r²SCAN+rVV10 predicts that a surface O atom (bonded to Sn, and to Si of the adsorbate; accepting an H bond from O; level with the adsorbate-free surface's top heavy atom) beside the adsorbed product of the step O-H* + SiMe3(NMe2) → O-SiMe3* + HNMe2 on hydroxylated rutile SnO2(110), with 4.7 terminal OH and 4.7 bridging OH per nm² (adsorption density 0.78 nm⁻²) (remark: the product may have lower forms) has a bond length O-Sn of 2.01 Å, a bond length O-Si (to the adsorbate) of 1.66 Å and a hydrogen-bond length from H to its acceptor (accepted from O) of 1.77 Å.